Ti<sub>2</sub>Pt<sub>2</sub>Pd (P4/mbm, No. 127) was studied in HSE06 hybrid DFT (remark: doubtful: it includes the strain energy of another functional's geometry), where its formation energy equals -0.9 eV atom⁻¹. Within MACE-MPA-0 (machine-learned potential), Nb<sub>3</sub>WPt<sub>2</sub>Al<sub>6</sub> (R3m, No. 160) is found to have a bulk modulus K of 174 GPa. Within DFT (PBEsol), HfTa<sub>5</sub>Mn<sub>6</sub> (Cmmm, No. 65) is found to have a density of states within about 0.4 eV of the Fermi energy of 0.558 states/eV per atom. A neutral Si-on-Se antisite defect (Si<sub>Se</sub>) in a sheet of Si<sub>2</sub>Se (supercell of 24 atoms) was studied in optPBE-vdW, where its ionization potential (IP) equals 5.1 eV. Nb substituting for Zr (3-fold site) in ZrMoCN (P3) (1 in 9) was studied in r2SCAN meta-GGA, where its density of states within about 0.4 eV of the Fermi energy equals 0.404 states/eV per atom. The (110) surface of AuGa (Pnma) (6.2 Å film) was studied in DFT (PBEsol), where its density of states within about 0.2 eV of the Fermi energy equals 0.287 states/eV per atom. Within DFT-LDA, the (110) surface of CaRhP (I41md) (10.2 Å film) is found to have a WF of 3.7 eV. A neutral Fe-on-Cr antisite defect (Fe<sub>Cr</sub>) in CrFe<sub>2</sub>GaC (P4/mmm, No. 123) (30-atom supercell, referenced to the pure elements) was studied in r2SCAN+rVV10, where its defect formation enthalpy ΔH<sub>f</sub> equals 0.3 eV. A 2D sheet of Li<sub>2</sub>H<sub>6</sub>PtO<sub>6</sub> (P-3, No. 147) (1L) was studied in r2SCAN meta-GGA, where its ionization potential (IP) equals 4.9 eV. Hf2SnGeO8 (Cmm2) was studied in r2SCAN meta-GGA, where its calculated widest DOS gap near the Fermi level E<sub>F</sub> equals 3.225 eV and its calculated energy separation between the highest filled and lowest empty states equals 3.225 eV. Within r2SCAN meta-GGA, Al incorporated on the vanadium sublattice (Al<sub>V</sub>) in TiVO<sub>4</sub> (Pca2<sub>1</sub>, No. 29) (1 out of 8) (remark: doubtful: the cell isn't fully relaxed) is found to have a total spin moment per cell of 6 Bohr magnetons and a maximum local spin moment of 0.806 Bohr magnetons. Within r2SCAN meta-GGA, Al<sub>8</sub>AsSb<sub>7</sub> (P3m1, No. 156) is found to have a unit cell dimension a of 4.312 Å and a lattice parameter c of 28.43 Å. A neutral vacancy on the Li sublattice (V<sub>Li</sub>) in LiH<sub>2</sub>AsOF<sub>6</sub> (Imma, No. 74) (supercell of 44 atoms) was studied in DD-RSH-CAM, where its calculated widest DOS gap near the Fermi level E<sub>F</sub> equals 5.539 eV, its calculated energy separation between the highest filled and lowest empty states equals 4.043 eV and its total spin moment per cell equals 1 Bohr magnetons. Within BEEF-vdW, Ti<sub>2</sub>PtAl<sub>3</sub> (P6<sub>3</sub>/mmc, No. 194) is found to have a total magnetic moment per atom of 0.2 μ_B/atom. A neutral vacancy on the O sublattice (V<sub>O</sub>) (next to 2 Ca and 4 Mg) in Ca<sub>3</sub>MgO<sub>4</sub> (P4/mmm, No. 123) (32-atom supercell, referenced to the pure elements) was studied in TM (remark: doubtful: it includes the strain energy of another functional's geometry), where its defect formation enthalpy ΔH<sub>f</sub> equals 6.0 eV. Au<sub>2</sub>Ag<sub>7</sub> (P-31m, No. 162) was studied in MACE-MPA-0 (machine-learned potential), where its elastic stiffness constant C<sub>44</sub> equals 22.81 GPa, its Poisson's ratio (Hill) equals 0.368, its longitudinal sound velocity v<sub>l</sub> (polycrystalline) equals 3.262 km/s, its S-wave velocity of the polycrystalline material equals 1.492 km/s and its Debye temperature from elastic constants equals 191.1 K. Na<sub>5</sub>InS<sub>4</sub> (P2<sub>1</sub>/m, No. 11) was studied in HSE06 hybrid DFT, where its calculated widest DOS gap near the Fermi level E<sub>F</sub> equals 3.091 eV and its calculated energy separation between the highest filled and lowest empty states equals 3.091 eV. Pt substituting for Ir in IrRh2Zn (I4/mmm) (1 in 8) was studied in r2SCAN meta-GGA, where its unit cell dimension a equals 3.822 Å, its lattice parameter c equals 7.554 Å, its average bond length at the dopant site (12 nearest neighbors) equals 2.703 Å and its change in average atomic volume equals 0.233 %. Within HSE06 hybrid DFT, Sn substituting for V in VWTaC3 (P3m1) (1 in 4) is found to have an energy of substitution of 5.4 eV. Within optB86b-vdW, the (100) surface of YTi2Rh2 (I4/mmm) (8.4 Å film) (remark: doubtful: it includes the strain energy of another functional's geometry) is found to have a specific surface energy of 1.9 J m⁻². The (110) surface of LaSc2Ni (P4/mmm) (4.6 Å film) was studied in DFT (PBEsol), where its density of states within about 0.2 eV of the Fermi energy equals 1.164 states/eV per atom. Within HSE06 hybrid DFT, a (001) film of NiCu (about 12 Å thick) (remark: doubtful) is found to have a WF of 4.1 eV. perovskite YRuO<sub>3</sub> was studied in r2SCAN meta-GGA, where its cell volume per atom equals 11 Å³ per atom. zinc indium selenide (I4<sub>1</sub>/amd, No. 141) was studied in r2SCAN meta-GGA, where its unit cell dimension a equals 7.901 Å and its lattice parameter c equals 11.17 Å.